Interstitial K diffusion in aluminium nitride (AlN) (1+ charge state) was studied in RPA+ on HSE06's orbitals (remark: r2SCAN's barrier changed by +0.34 eV from the smaller supercell to the larger, so it may not be converged in the cell's size; r2SCAN's value in the smaller cell, where this and the later corrections are taken, differs from the larger cell's by 0.35 eV; this method missed its lab check), where its migration barrier (within the (0 0 1) plane) equals 1.03 eV. Within HSE06 on a learned potential's paths, N migration by the interstitial mechanism in ScAlN2 (Pmc21) (path: the easiest) is found to have a migration barrier of 1.36 eV. Within HSE06, interstitial Zn diffusion in bixbyite scandium sesquioxide (neutral charge state) is found to have a migration barrier (in all three dimensions) of 0.82 eV. S migration by the interstitial mechanism in SiO2 (α-quartz, charge -2) was studied in RPA+ on HSE06's orbitals (remark: this method missed its lab check), where its migration barrier (along [0 0 1]) equals 0.49 eV. Vacancy-mediated Ca self-diffusion in inverse perovskite Ca3SnO (ion charge: 2, path: the easiest) was studied in r²SCAN on a learned potential's paths, where its migration barrier equals 0.83 eV. Ge migration by the interstitial mechanism in BeO (P63mc) (wurtzite, charge 0) was studied in HSE06, where its migration barrier (within the (0 0 1) plane) equals 0.87 eV. Interstitial Ga diffusion in bixbyite diindium trioxide (3+ charge state) was studied in r²SCAN (remark: this method missed its lab check), where its migration barrier (in all three dimensions) equals 1.01 eV. Interstitial C diffusion in zinc-blende boron monoarsenide (neutral charge state, unpaired electrons: 2) was studied in HSE06 (remark: If the spin changes on the way, to 0 unpaired electrons, the barrier in r2SCAN could be as low as 0.84 eV; If the spin changes on the way, to 0 unpaired electrons, the barrier in HSE06 could be as low as 0.78 eV; this method missed its lab check), where its migration barrier (in all three dimensions) equals 1.05 eV. F migration by the vacancy mechanism in ZrO2 (tetragonal, on O's site, paired with a vacancy of O, charge +3) was studied in CCSD(T) embedded in RPA+ (remark: The guest and the vacancy have formal charges of one sign, so they may repel, and be kept together only by the definition; this method missed its lab check), where its migration barrier (within the (0 0 1) plane) equals 0.61 eV. Within r²SCAN on a learned potential's paths, vacancy-mediated Cd self-diffusion in β-cadmium diphosphide (ion charge: 2, path: the easiest) is found to have a migration barrier of 0.72 eV. Al migration by the vacancy mechanism in Nb (Im-3m) (bcc, on Nb's site, paired with a vacancy of Nb) was studied in r²SCAN, where its migration barrier (in all three dimensions) equals 0.82 eV, its top of the highest hop in which the guest moves equals 0.82 eV, its activation energy of diffusion equals 3.31 eV, its vacancy formation energy equals 2.82 eV and its solute-vacancy binding energy (positive if they attract) equals 0.34 eV. Within HSE06 on a learned potential's paths, Cd migration by the vacancy mechanism in CdInPSe (R3m) (charge: 2, path: the easiest) is found to have a migration barrier of 1.08 eV. Within r²SCAN, migration of the Al(Ti)–V(Ti) pair in anatase titanium(IV) oxide (5- charge state) (remark: The guest and the vacancy have formal charges of one sign, so they may repel, and be kept together only by the definition) is found to have a migration barrier (within the (1 0 -1) plane) of 2.32 eV, a top of the highest hop in which the guest moves of 2.32 eV and a upper bound on the migration barrier (in all three dimensions) of 2.63 eV. Within r²SCAN, migration of the Si(Ga)–V(Ga) pair in gallium mononitride (GaN) (2- charge state) (remark: this method missed its lab check) is found to have a migration barrier (within the (0 0 1) plane) of 3.48 eV. Within r²SCAN, interstitial Fe diffusion in 4H-carborundum (neutral charge state, unpaired electrons: 2) (remark: this method missed its lab check) is found to have a migration barrier (within the (0 0 1) plane) of 2.11 eV. Interstitial Au diffusion in corundum aluminum(III) oxide (1+ charge state) was studied in RPA+ on HSE06's orbitals (remark: this method missed its lab check), where its migration barrier (in all three dimensions) equals 1.42 eV.